First-principles data

## CO$_2$ on clean monoclinic HfO$_2$(001), coverage 0.95 per nm², intact
r2SCAN+rVV10 results
remark: the surface is metastable, as it has a lower form
net Bader charge on the adsorbate: -0.22 e
vacuum level shift on adsorption: 0.12 eV

## CHOH on O-precovered Ru(0001) (9.8 O/nm²), 1.02 nm² cell
rev-vdW-DF2 results
net Bader charge on the adsorbate: 0.17 e
work function change on adsorption: -0.35 eV
highest harmonic wavenumber of the adsorbate: 2965 cm-1

## MoCl5 adsorbed on Mo(321) precovered with 5.4 Al per nm², 1.11 nm² cell
rev-vdW-DF2 results
remark: it may split as it lands
net Bader charge on the adsorbate: -2.33 e
work function change on adsorption: 0.85 eV
highest harmonic wavenumber of the adsorbate: 311 cm-1

## NiCl adsorbed on I-precovered (6.1 nm⁻²) Si-terminated NiSi$_2$(111), 1.15 nm² cell
rev-vdW-DF2 results
remark: an adsorbed state may be short-lived
net Bader charge on the adsorbate: -0.58 e
work function change on adsorption: -0.10 eV
highest harmonic wavenumber of the adsorbate: 279 cm-1

## SiHCl$_3$* on Co/Si-terminated CoSi(100) bearing 3.2 pre-adsorbed N,N′-dimethylacetamidinate (Me-amd) ligands per nm², 1.56 nm² cell, Me-amd: N,N'-dimethylacetamidinate
rev-vdW-DF2 results
remark: the layer has a lower arrangement that the search missed
net Bader charge on the adsorbate: -0.01 e
work function change on adsorption: 0.20 eV
highest harmonic wavenumber of the adsorbate: 2240 cm-1

## SiH$_3$Cl* on Si-terminated tetragonal WSi$_2$(112) with F* preadsorbed at 16.9 nm⁻², 1.24 nm² cell
rev-vdW-DF2 results
remark: the surface itself rearranges; the layer has a lower arrangement that the search missed; may include a further rebuilding of the surface
net Bader charge on the adsorbate: 0.03 e
work function change on adsorption: -0.29 eV
highest harmonic wavenumber of the adsorbate: 2211 cm-1

## CH3CH(CH3)OH adsorbed on Rh(111) precovered with 1.9 (EtCp) per nm², 1.57 nm² cell
rev-vdW-DF2 results
net Bader charge on the adsorbate: -0.02 e
work function change on adsorption: -0.10 eV
highest harmonic wavenumber of the adsorbate: 3339 cm-1

## Ir(PF$_3$)$_4$ on N-precovered Ir(111) (3.7 N/nm²), 1.61 nm² cell
rev-vdW-DF2 results
remark: an adsorbed state may be short-lived
net Bader charge on the adsorbate: 0.24 e
work function change on adsorption: -0.51 eV
highest harmonic wavenumber of the adsorbate: 906 cm-1